Calculated properties

r2SCAN with independent particles and HSE06's gap, where absorption reaches 1 per μm run on HgCuTeBr (Pmma) finished: threshold energy hν for an absorption coefficient of 1 per micron = 2.23 eV
r2SCAN+U with independent particles and r2SCAN+U's gap, where absorption reaches 1 per μm run on RhFeLa2O6 (P21/c) (remark: by direct transitions alone, 0.14 eV above the indirect gap) finished: threshold energy hν for an absorption coefficient of 1 per micron = 1.66 eV
r2SCAN with independent particles and HSE06's gap, where absorption reaches 1 per μm run on ordered Na2Ga0.5Al0.5TaO5 (Pmc21), gap: HSE06, wavelength: 1550, thickness: 500 (remark: 0.57 eV above the gap) finished: threshold energy hν for an absorption coefficient of 1 per micron = 4.59 eV
r2SCAN+rVV10 with independent particles and HSE06's gap, where absorption reaches 1 per μm run on Cd6Cs6Te11 (P1), gap: HSE06, wavelength: 589, thickness: 500 finished: threshold energy hν for an absorption coefficient of 1 per micron = 1.31 eV
r2SCAN with independent particles and G0W0's gap, where absorption reaches 1 per μm run on ThMo6S8 (R-3), gap: G0W0, wavelength: 589, thickness: 100 (remark: by direct transitions alone, 0.21 eV above the indirect gap) finished: threshold energy hν for an absorption coefficient of 1 per micron = 1.33 eV
r2SCAN+U with independent particles and r2SCAN+U's gap, where absorption reaches 1 per μm run on Lu2CuO4 (I4/mmm) (remark: by direct transitions alone, 0.89 eV above the indirect gap) finished: threshold energy hν for an absorption coefficient of 1 per micron = 1.98 eV
r2SCAN with independent particles and HSE06's gap, where absorption reaches 1 per μm run on Li8TaNb7O24 (R3) (remark: by direct transitions alone, 0.06 eV above the indirect gap) finished: threshold energy hν for an absorption coefficient of 1 per micron = 5.20 eV
r2SCAN+rVV10 with independent particles and HSE06's gap, where absorption reaches 1 per μm run on DyHS (P63/mmc) finished: threshold energy hν for an absorption coefficient of 1 per micron = 2.89 eV
r2SCAN with independent particles and HSE06's gap, where absorption reaches 1 per μm run on Au3GdO6 (P-3m1), gap: HSE06, wavelength: 589, thickness: 500 (remark: by direct transitions alone, 0.44 eV above the indirect gap) finished: threshold energy hν for an absorption coefficient of 1 per micron = 3.57 eV
r2SCAN+rVV10 with independent particles and HSE06's gap, where absorption reaches 1 per μm run on Al6ZnMn2Sb6Te3 (R3), gap: HSE06, wavelength: 248, thickness: 500 (remark: by direct transitions alone, 0.30 eV above the indirect gap) finished: threshold energy hν for an absorption coefficient of 1 per micron = 2.28 eV
r2SCAN with independent particles and HSE06's gap, where absorption reaches 1 per μm run on SiP4Se2 (P-1) finished: threshold energy hν for an absorption coefficient of 1 per micron = 1.29 eV
r2SCAN+U with independent particles and r2SCAN+U's gap, where absorption reaches 1 per μm run on ilmenite-type VCuO3 (R-3) (remark: by direct transitions alone, 0.05 eV above the indirect gap) finished: threshold energy hν for an absorption coefficient of 1 per micron = 0.78 eV
r2SCAN with independent particles and HSE06's gap, where absorption reaches 1 per μm run on Li6BP3O8 (Imm2) finished: threshold energy hν for an absorption coefficient of 1 per micron = 1.25 eV
r2SCAN+U with independent particles and r2SCAN+U's gap, where absorption reaches 1 per μm run on PdFe2MgO6 (R3), gap: own, wavelength: 589, thickness: 200 finished: threshold energy hν for an absorption coefficient of 1 per micron = 1.63 eV
r2SCAN with independent particles and G0W0's gap, where absorption reaches 1 per μm run on Zn2Ti3O8 (P-1), gap: G0W0, wavelength: 589, thickness: 500 finished: threshold energy hν for an absorption coefficient of 1 per micron = 5.13 eV
r2SCAN with independent particles and G0W0's gap, where absorption reaches 1 per μm run on AlSbO4 (I41md) (remark: 0.73 eV above the gap) finished: threshold energy hν for an absorption coefficient of 1 per micron = 5.22 eV